First-principles data

[r2SCAN + SOC] CrCoRuSi (space group F-43m): spin contribution to the magnetization = 0.73 T
[DFT (r2SCAN)] Ac2IrHg (space group R-3m): wavelength of the dip in reflectivity = 420 nm, reflectance at the dip = 43 %
[DFT (r2SCAN)] VInSn4 (space group P4/mcc): Fermi-level density of states = 0.43 per eV per atom
[r2SCAN shifted to the HSE06 gap] Cs3Ir2O6 (space group R-3): n_o(589 nm) = 2.05, refractive index n_c at 589 nm = 1.75
[r2SCAN+U] Na2NpSnO6 (space group P21/c): first-neighbor distance r(Np–O) = 2.06 Å, first-neighbor distance r(Sn–O) = 2.06 Å, first-neighbor distance r(Na–O) = 2.36 Å
[r2SCAN+U] Rb2CuHgF6 (space group I4/mmm): net spin moment = 0.00 μB per atom
[r2SCAN+rVV10] UTe2Br2 (space group C2/m): E_hull = 22 meV/atom, cohesive energy per atom = 3.94 eV atom⁻¹, ρ = 6.38 g/cm3, ΔE_f with SOC = -1.136 eV atom⁻¹
[DFT (r2SCAN)] Nb2VCo3 (space group P63/mmc): interband part of Im ε(ω) at a photon energy of 3 eV = 23, interband part of Im ε(ω) at a photon energy of 5 eV = 11
[r2SCAN+rVV10] GeTeCl2 (space group Pnna): atomic volume = 31.6 A^3/atom
[r2SCAN+rVV10] K2ZnSnTe4 (space group I-42m): electron DOS effective mass = 0.31 m0, 300 K effective density of conduction-band states N_C = 4.3e+18 per cm³, E_CB2 − E_CB1 = 2.41 eV, effective mass of a hole (m*_h) = 0.68 m0, density-of-states mass m_d* for holes = 1.9 m0, valence band effective density of states N_v at 300 K = 6.8e+19 per cm³
[r2SCAN+rVV10] Rb2AsBr5 (space group I4mm): calculated E_gap = 2.75 eV
[DFT (r2SCAN)] Ca2Pt4AuGe3 (space group P-4m2): real part of the relative permittivity at 633 nm = -7.9, ε″(633 nm) = 15
[DFT (r2SCAN)] Ba2Ag3AuIn4 (space group P-4m2): density of states at the Fermi energy including spin-orbit interaction = 0.56 per eV per atom
[DFT (r2SCAN)] CeHoZn2As2O2 (space group P4mm): atomic volume = 17.7 A^3/atom
[DFT (r2SCAN)] Mg5In12Sn2 (space group C2/m): electric field gradient V_zz at Sn = 3.21 ×10²¹ V/m², η_Q(Sn) = 0.18
[r2SCAN+rVV10] NaSCN·2H2O (space group P-1): formation energy = -0.82 eV atom⁻¹
[r2SCAN+U+rVV10] LiV2Br6 (space group P-31m): net spin moment = 0.56 μB per atom
[DFT (r2SCAN)] Sc12In3Ga (space group P4/mmm): n(Ga 4s) per atom summed over filled states = 1.3, Ga 4s-band center vs. E_F (occupied states) = -6.34 eV, n(Ga 4p) per atom summed over filled states = 2.9, Ga 4p-band center vs. E_F (occupied states) = -1.88 eV
[DFT (r2SCAN)] La5Co4 (space group C2/m): bulk modulus = 31 GPa
[r2SCAN+rVV10] BaCuAmSe3 (space group Cmcm): density of states at the Fermi energy including spin-orbit interaction = 0.66 per eV per atom
[DFT (r2SCAN)] La3Y2Au3 (space group Immm): interband part of Im ε(ω) at a photon energy of 3 eV = 6.1, interband part of Im ε(ω) at a photon energy of 5 eV = 7.2
[DFT (r2SCAN)] Sc2CoSn6 (space group Cmmm), Sn-119 Mossbauer data: mean isomer shift δ with respect to CaSnO3 or SnO2 = 2.02 mm/s
[DFT (r2SCAN)] Au5Sn6 (space group C2/m): formation energy = -0.05 eV atom⁻¹
[DFT (r2SCAN)] Ni3MnSe6 (space group R3): net spin moment = 0.00 μB per atom
[r2SCAN+rVV10] ZnSb2 (space group P21/c): 46 component of the elastic stiffness tensor in Voigt notation = 2.7 GPa
[DFT (r2SCAN)] V4SbS8 (space group F-43m): atomic volume = 19.8 A^3/atom
[DFT (r2SCAN)] Mg6InSn2 (space group Immm): electric field gradient V_zz at In = 6.15 ×10²¹ V/m², η_Q(In) = 0.84, absolute value of the nuclear quadrupole coupling constant of indium = 115 MHz, highest ν_NQR(In) = 18.0 MHz, electric field gradient V_zz at Sn = -8.96 ×10²¹ V/m², η_Q(Sn) = 0.92
[DFT (r2SCAN)] Au3InBi (space group P21/m): plasma energy = 5.40 eV, rms electron group velocity at E_F = 8.21 ×10⁵ m/s, product of resistivity and mean free path = 14.6 ×10⁻¹⁶ Ω m², ħω_p,min = 5.18 eV, largest principal plasma frequency = 5.52 eV, ρλ product along the best axis = 13.9 ×10⁻¹⁶ Ω m²
[DFT (r2SCAN)] LaAu4Zn2Al (space group R-3m): ρλ along the worst axis = 26.7 ×10⁻¹⁶ Ω m²
[r2SCAN+rVV10] Ba2Sr2As2O (space group I4/mmm): absolute value of the nuclear quadrupole coupling constant of strontium = 89.1 MHz, highest ν_NQR(Sr) = 14.8 MHz, electric field gradient V_zz at As = -2.82 ×10²¹ V/m², η_Q(As) = 0.00, absolute value of the nuclear quadrupole coupling constant of arsenic = 21.2 MHz, highest ν_NQR(As) = 10.6 MHz
[DFT (r2SCAN)] W3Mo (space group P2/m): interband part of Im ε(ω) at a photon energy of 3 eV = 22, interband part of Im ε(ω) at a photon energy of 5 eV = 24
[DFT (r2SCAN)] Y3AgAu2In3 (space group P-62m): σ_abs/V for a small spherical nanoparticle in water at λ = 400–700 nm = 15 μm²/μm³, σ_abs/V for a small spherical nanoparticle in water at λ = 700–1350 nm = 3.9 μm²/μm³